{"formula": "reaction of SiF₃(CH₂CH₃) with H₂O in water to give CH₃(CH₃) and SiF₃(OH)", "case": "in pure water, 1 M undissociated molecules, continuum solvation only", "xc": "ωB97M-V/SMD//B3LYP-D4", "remark": "checked against only a few measurements", "ΔG of reaction (25 °C) [kJ/mol]": -89.5, "electronic energy of reaction [kJ/mol]": -77.5}
{"formula": "the aqueous reaction H2O2 + Ti(OH)3(OTiF2(OH)) → TiF2(OH)(OOH) + Ti(OH)4", "case": "undissociated molecules at 1 mol/L in pure water, no explicit solvent", "xc": "PBE0-D3(BJ)/SMD//B3LYP-D4", "remark": "checked against only a few measurements", "ΔG of reaction (25 °C) [kJ/mol]": 13.9}
{"formula": "the aqueous reaction HCl + GeH(OH)(SiH3)2 → H2O + GeHCl(SiH3)2", "case": "undissociated molecules at 1 mol/L in pure water, no explicit solvent", "xc": "DLPNO-CCSD(T)/CBS//B3LYP-D4 plus ωB97M-V/SMD solvation", "remark": "checked against only a few measurements", "ΔG of reaction (25 °C) [kJ/mol]": -60.1}
{"formula": "the aqueous reaction HOCl + GeH2(OH)(GeH3) → HCl + GeH2(OH)(OGeH3)", "case": "undissociated molecules at 1 mol/L in pure water, no explicit solvent", "xc": "LC-ωPBE-D3(BJ)/SMD//B3LYP-D4", "remark": "checked against only a few measurements", "ΔG of reaction (25 °C) [kJ/mol]": -288.3}
{"formula": "reaction of S(O)₂(OH)(OOH) with SiF₂(OH)(CH₂SiH₃) in water to give H₂SO₄ and SiF₂(OH)(OCH₂SiH₃)", "case": "in pure water, 1 M undissociated molecules, continuum solvation only", "xc": "PBE0-D3(BJ)/SMD//B3LYP-D4", "remark": "checked against only a few measurements", "ΔG of reaction (25 °C) [kJ/mol]": -310.9}
{"formula": "aqueous reaction Si(CH3)2(OSiH3)(C(CH3)3) + H2O → Si(OH)(CH3)2(C(CH3)3) + SiH3(OH)", "case": "in pure water, 1 M undissociated molecules, continuum solvation only", "xc": "ωB97M-V/SMD//B3LYP-D4", "remark": "checked against only a few measurements", "ΔG of reaction (25 °C) [kJ/mol]": 8.1, "electronic energy of reaction [kJ/mol]": 23.8}
{"formula": "the aqueous reaction HOCl + GeH(OH)2(GeH3) → HCl + GeH(OH)2(OGeH3)", "case": "undissociated molecules at 1 mol/L in pure water, no explicit solvent", "xc": "DLPNO-CCSD(T)/CBS//B3LYP-D4 plus ωB97M-V/SMD solvation", "remark": "checked against only a few measurements", "ΔG of reaction (25 °C) [kJ/mol]": -290.8}
{"formula": "the aqueous reaction SiF2(OH)(CH3) + H3PO4 → CH4 + SiF2(OH)(OP(O)(OH)2)", "case": "undissociated molecules at 1 mol/L in pure water, no explicit solvent", "xc": "r2SCAN-D4/SMD//B3LYP-D4", "remark": "checked against only a few measurements", "ΔG of reaction (25 °C) [kJ/mol]": -71.0}
{"formula": "reaction of Si(OH)₂(NH₂)(N(SiH₃)₂) with H₂O₂ in water to form Si(OH)₂(NH₂)(OOH) and SiH₃(NHSiH₃)", "case": "in pure water, 1 M undissociated molecules, continuum solvation only", "xc": "LC-ωPBE-D3(BJ)/SMD//B3LYP-D4", "remark": "checked against only a few measurements", "ΔG of reaction (25 °C) [kJ/mol]": -11.5}
{"formula": "aqueous reaction Cl2 + Si2H6 → SiH3Cl + SiH3Cl", "case": "in pure water, 1 M undissociated molecules, continuum solvation only", "xc": "LC-ωPBE-D3(BJ)/SMD//B3LYP-D4", "remark": "checked against only a few measurements", "ΔG of reaction (25 °C) [kJ/mol]": -357.1}
{"formula": "reaction of HF with Si(OH)₂(CF₃)(OSiH₃) in water to give SiH₃(OH) and SiF(OH)₂(CF₃)", "case": "in pure water, 1 M undissociated molecules, continuum solvation only", "xc": "DLPNO-CCSD(T)/CBS//B3LYP-D4 plus ωB97M-V/SMD solvation", "remark": "checked against only a few measurements; the continuum hydrates HF too weakly", "ΔG of reaction (25 °C) [kJ/mol]": -18.1}
{"formula": "reaction of HOCl with GeH₃(GeH₃) in water to give HCl and GeH₃(OGeH₃)", "case": "in pure water, 1 M undissociated molecules, continuum solvation only", "xc": "r2SCAN-D4/SMD//B3LYP-D4", "remark": "checked against only a few measurements", "ΔG of reaction (25 °C) [kJ/mol]": -257.6}